[HSEsol] Mg2ZnSe2Te in I-4m2, in the unit cell of Cd2ZnSe2Te: calculated E_g = 2.19 eV
[HSE06 hybrid DFT] TiAl2 in Cmmm, +2.25% [100]/[001] shear strain: calculated E_g = 0.00 eV